Task: estimate the DFT (PBE) result for PbSi4C5 (space group R3m) ((0001)-plane biaxial strain: -1.2%).
Answer: unit-cell parameter a 3.179 Å, c 40.12 Å, theoretical density 5.385 g cm⁻³, nearest-neighbor distance averaged over all atoms 1.910 Å, shortest C nearest-neighbour distance 1.833 Å and longest C bond length in the first coordination shell 1.940 Å